Simulation summary

Ge3Si5 (space group P3m1), Al-for-Ge substitution (site 3 of 3), 1 in 12
functional: MS2
remark: doubtful: it includes the strain energy of another functional's geometry
substitutional energy: 0.59 eV